Simulation summary

isolated slab of 6 cation layers cleaved from bulk α-Al2O3 (corundum, R-3c) along the (11-20) plane, indexed on a 4.8 × 4.8 × 13.0 Å cell, with 2 H2O taken up on each face per 36 Å² cell by one-shot HSE06 on r2SCAN+rVV10 orbitals and geometries (remark: not checked against measurements) => excess energy over the bulk corundum-type α phase (space group R-3c) and isolated H2O at 0 K 89.1 meV per cation